Computed values

According to Boltzmann equation in r2SCAN+rVV10, orthorhombic AuAlTe₂ in Ibam (temperature: 300) has a ⟨Γ/ω⟩ (phonon BTE, r2SCAN, 300 K) of 10.01 %. At the r2SCAN+U level, trigonal Rh₂WO₆ in P312 shows a magnetic moment of 0.00 μB per atom. At the G0W0 from r2SCAN (with r2SCAN's spin-orbit coupling added) level, CdZnTe2 in P-4m2 shows a theoretical Eg^dir (G0W0+SOC) of 1.80 eV and a theoretical minimum direct gap minus fundamental gap from G0W0 with spin-orbit coupling of 0.00 eV. According to r2SCAN, from the optical spectrum, orthorhombic MgZr₂N₃ in Immm has a plasma frequency ωp of the free electrons of 5.07 eV. At the strained cells' levels (r2SCAN, without spin-orbit coupling) level, monoclinic BiS₂ in C2/m shows a CBM deformation potential E_def of 2.9 eV. At the HSE06 with spin-orbit coupling where it matters, over all directions level, tetragonal Ba₂MgCd₃As₄ in P4̄m2 (carriers: both) shows a me* of 0.32 m0. According to DFT (r2SCAN), rhombohedral Mo₃Re₂C₄(101̄7) in R3m has a γ_surf of 3.30 J/m^2. At the r2SCAN+U level, tetragonal Be₁₉CrO₂₀ in P4₂/mmc shows an enthalpy of formation of -2.98 eV atom⁻¹. At the r2SCAN+U level, tetragonal BeMnO₂ in I4̄2d shows a modulus of rigidity (G) of 71 GPa and a modulus of elasticity in tension of 187 GPa. According to DFT (r2SCAN), orthorhombic CuBe₂BS₄(110) in Pmn2₁ has a γ_surf of 0.55 J/m^2. At the DFT (r2SCAN) level, tetragonal Nb₅TcGe₄ in P4/m (remark: the magnetic order is undecided) shows a magnetic moment of 0.00 μB per atom. At the hybrid DFT (HSE06) level, rhombohedral BaGeAs₂O₆ in R3̄ shows an enthalpy of formation of -1.58 eV atom⁻¹. At the DFT (r2SCAN) level, BeGeN2 in Pna21 (temperature: 300) shows a c-axis phonon thermal conductivity κph at room temperature (Boltzmann transport equation, r²SCAN meta-GGA) of 68.94 W/(m K). At the r2SCAN0, of the electrons alone, at long wavelengths level, K2PbF6 in P-3m1 shows a linear birefringence of 0.021 and a refr. index of 1.446. According to r2SCAN+rVV10, triclinic (B₃P₄H₁₆)(BF₄) in P1 has a volumetric mass density of 1.47 g/cm^3, an energy relative to competing phases of 1 meV atom⁻¹ and a crystal binding energy relative to isolated atoms of 3.57 eV atom⁻¹. According to r2SCAN+rVV10, monoclinic Cs₄Te₃S₃ in P2₁/m has a volumetric mass density of 4.48 g/cm^3, an energy relative to competing phases of 24 meV atom⁻¹ and a crystal binding energy relative to isolated atoms of 2.97 eV atom⁻¹. At the DFT (r2SCAN) level, cubic Tl₂SnBr₆ in Fm3̄m shows an atomic volume of 32.6 Å3/atom. According to DFT (r2SCAN), Mg6SiO8 in Fm-3m has a magnetic moment of 0.00 μB per atom. At the hybrid DFT (HSE06) level, InS in R-3m shows a theoretical VBM–CBM gap of 1.61 eV. When InS (orthorhombic, Pnnm) is measured, the band gap is 1.9 eV. At the the Bethe-Salpeter equation (on r2SCAN's bands) level, triclinic Sr₂RuC₁₈H₁₈Br₆ in P1̄ shows a lowest singlet exciton binding energy from the Bethe–Salpeter equation of 1.990 eV, a ΔEST of 481.6 meV and an offset above S1 of the lowest singlet exciton that is not optically dark of 1847 meV. According to r2SCAN+rVV10, Ga5SbTe2 in I-42m has a magnetic moment of 0.00 μB per atom. According to DFT (r2SCAN), Ti3Ta4W12Ru4Os4Sn3 in Cmmm has a magnetic moment of 0.00 μB per atom. At the hybrid DFT (HSE06) level, monoclinic CdGaF₅ in C2/c (carriers: electrons) shows a HSE06 electron effective mass along the lightest direction of 0.45 m0, a HSE06 electron effective mass along the heaviest direction of 0.47 m0, an assured HSE06 electron DOS effective mass of 0.46 m0, an n-type Fermi surface complexity factor Nv*K* from HSE06 of 1, an assured Fermi surface complexity factor for electrons from HSE06 of 1 and a minimum direct CB1–CB2 splitting near the CBM (HSE06, up to 5 eV) of 3.31 eV. At the DFT (r2SCAN) level, orthorhombic Ca₃Pd(010) in Pnma shows a γ_surf of 0.54 J/m^2. At the r2SCAN+rVV10 level, Cs8Ga27Sb19 in R3 shows a volumetric mass density of 5.73 g/cm^3, an energy relative to competing phases of -60 meV atom⁻¹ and a crystal binding energy relative to isolated atoms of 2.98 eV atom⁻¹. At the DFT (r2SCAN) level, hexagonal ThRuH₂ in P6̄m2 shows an enthalpy of formation of -0.12 eV atom⁻¹. According to a fit to the RPA's screening (on r2SCAN's bands), rhombohedral WSi₂N₄ in R3m has a screening parameter μ of 1.43 Å⁻¹. According to r2SCAN+U, monoclinic Pb₄HfMo₃O₁₅ in P2₁ has an enthalpy of formation of -1.99 eV atom⁻¹. At the r2SCAN+rVV10 level, tetragonal Ga₂SnBi₂(112) in I4/mmm (remark: perhaps lowered by a distortion) shows a γ_surf of 0.41 J/m^2. According to hybrid DFT (HSE06), cubic Mg₆PdO₈ in Fm3̄m (temperature: 300) has a lattice thermal cond. κ_latt ∥ c (T = 300 K, HSE06, Boltzmann eq.) of 15.53 W/(m K) and a ΔκL/κL from natural to isotopically pure composition (HSE06, 300 K) of 3.1 %. According to DFT (r2SCAN), Li2Ba3Zr(PO4)4 in P-3 has an enthalpy of formation of -2.99 eV atom⁻¹. According to hybrid DFT (HSE06), NdCu2BS4 in P3121 (remark: 4f levels left out) has a theoretical VBM–CBM gap of 2.03 eV.